Ca₂ScPt₄Ge₃ (P-4m2) by r2SCAN => electron occupation of the 3d subshell per scandium atom 1.9, E_F-referenced center of mass of the occupied Sc 3d partial DOS -2.70 eV, electron occupation of the 5d subshell per platinum atom 9.1, E_F-referenced center of mass of the occupied Pt 5d partial DOS -3.89 eV, electron occupation of the 4s subshell per germanium atom 1.5, E_F-referenced center of mass of the occupied Ge 4s partial DOS -9.31 eV
La₇NBr₁₂ (R-3) by r²SCAN+rVV10 => electron occupation of the 5d subshell per lanthanum atom 1.8, E_F-referenced center of mass of the occupied La 5d partial DOS -3.05 eV, electron occupation of the 4f subshell per lanthanum atom 0.2, E_F-referenced center of mass of the occupied La 4f partial DOS -2.96 eV, electron occupation of the 2p subshell per nitrogen atom 3.9, E_F-referenced center of mass of the occupied N 2p partial DOS -3.30 eV
LiTl₂YbCl₆ (P2₁/c) by r²SCAN+rVV10 => electron occupation of the 3p subshell per chlorine atom 5.5, occupied Cl 3p band centre relative to the VBM -1.76 eV
YbPtAl (Pnma) by r2SCAN => electron occupation of the 3p subshell per aluminum atom 2.0, E_F-referenced center of mass of the occupied Al 3p partial DOS -3.24 eV
CrSnO(BO3) (Pnma) by r²SCAN+U => electron occupation of the 3d subshell per chromium atom 4.1, occupied Cr 3d band centre relative to the VBM -2.83 eV, electron occupation of the 5s subshell per tin atom 1.6, occupied Sn 5s band centre relative to the VBM -4.27 eV, electron occupation of the 5p subshell per tin atom 1.2, occupied Sn 5p band centre relative to the VBM -3.37 eV
Aurivillius-phase strontium bismuth niobate (Cmc2₁) by r2SCAN => electron occupation of the 6s subshell per bismuth atom 1.8, occupied Bi 6s band centre relative to the VBM -7.84 eV, electron occupation of the 6p subshell per bismuth atom 1.3, occupied Bi 6p band centre relative to the VBM -3.12 eV, electron occupation of the 4d subshell per niobium atom 2.5, occupied Nb 4d band centre relative to the VBM -3.66 eV
La₂IrPtIn₄ (Amm2) by r2SCAN => electron occupation of the 5d subshell per lanthanum atom 2.1, E_F-referenced center of mass of the occupied La 5d partial DOS -2.69 eV, electron occupation of the 4f subshell per lanthanum atom 0.2, E_F-referenced center of mass of the occupied La 4f partial DOS -1.85 eV, electron occupation of the 5d subshell per iridium atom 8.1, E_F-referenced center of mass of the occupied Ir 5d partial DOS -2.44 eV
Ta₆MnIn (Pm-3) by r2SCAN => electron occupation of the 5p subshell per indium atom 2.5, E_F-referenced center of mass of the occupied In 5p partial DOS -3.34 eV